DFT results

In₂Sb₂Te₅ [P3̄m1, no. 164] | rev-vdW-DF2 | net moment 0.0 μB per atom
Ni₅Ge₃ [C2/c, no. 15], (021) slab, non-spin-polarized | r²SCAN | surface energy 1.6 J/m²
BiScTe₃ [R3m, no. 160] | r2SCANh | calculated band gap 1.6 eV
Tl2GeF6 [Fm-3m] | r²SCAN | energy of formation -2.5 eV per atom
Hg₂Nb₂O₇ [Fd3̄m, no. 227] | r²SCAN | shear modulus 75 GPa | Young's modulus 195 GPa
Y15CrO16(O2)8 [Cm] | r²SCAN | density 5.18 g/cm³ | energy above competing phases 73 meV/atom | cohesive energy 6.37 eV/atom
ZnN2H4Te [P21], scheme: MBD-FI, parts: layers | HSE06 without dispersion (on r2SCAN+D4's structures) | exfoliation energy in HSE06 without a dispersion term 8.3 meV/Å²
AgAl₅ [P3̄m1, no. 164] | r²SCAN | energy of formation 0.0 eV per atom
MoSeS [P-3m1], Ge on S's site | the study of a defect (r2SCAN+rVV10, against HSE06's band edges) | defect's formation energy in mid-gap, under the growth that favours it 1.60 eV
K₂ZnGe₂O₆ [C222₁, no. 20] | HSE06 | calculated band gap 4.8 eV
Cr₇Se₈ [C2/m, no. 12] | r²SCAN | elongation of the equilibrium shape 1.03 | flatness of the equilibrium shape 1.03 | share of the equilibrium shape on its main form of face 32 % | mean surface energy of the equilibrium shape 0.57 J/m² | formation energy of a 5 nm particle -0.670 eV per atom
post-perovskite MgGeO3 [Cmcm], interstitial O | r2SCAN, against HSE06's band edges | defect's donor level, below the conduction-band bottom 3.29 eV | defect's acceptor level, above the valence-band top 4.28 eV | defect's deepest level, from the nearer band edge 1.44 eV